| Formula | Space group | System | Functional | Net moment [μB/atom] |
|---|---|---|---|---|
| TiAlO3 | R-3 | +1.5% biaxial strain in the (0001) plane | r2SCAN meta-GGA | 0.20 |